a parallel bilayer of GaSe-type InS in AbbA AbbA stacking (sites lettered from the bottom, anions in capitals) was studied in rev-vdW-DF2 (remark: not checked against measurements), where its total energy relative to the AbbA BccB-stacked bilayer equals 86.86 meV per unit cell and its van der Waals gap (distance between facing atomic planes) equals 3.689 Å.

a bilayer of GaSe-type In2SeTe (Se-In-In-Te from the bottom) in AbbA AbbA stacking (sites labeled bottom to top, uppercase for anions and lowercase for cations) was studied in LDA (remark: not checked against measurements), where its total energy relative to the AbbA BccB-stacked bilayer equals 97.10 meV per unit cell, its van der Waals gap (distance between facing atomic planes) equals 3.865 Å and its Δφ (electrostatic potential in vacuum, above minus below) equals 543.6 mV.

a parallel bilayer of GaSe-type AlTe with its upper layer shifted 5/12 of the cell's long diagonal from AbbA AbbA stacking (sites lettered from the bottom, anions in capitals, AbbA BccB is at 1/3) was studied in r2SCAN+rVV10 (remark: not checked against measurements), where its total energy relative to the AbbA BccB-stacked bilayer equals 9.13 meV per unit cell, its van der Waals gap (distance between facing atomic planes) equals 3.675 Å and its Δφ (electrostatic potential in vacuum, above minus below) equals -12.3 mV.

a parallel bilayer of GaSe-type InTe in AbbA AbbA stacking (sites labeled bottom to top, uppercase for anions and lowercase for cations) was studied in LDA (remark: not checked against measurements), where its total energy relative to the AbbA BccB-stacked bilayer equals 103.53 meV per unit cell and its van der Waals gap (distance between facing atomic planes) equals 4.061 Å.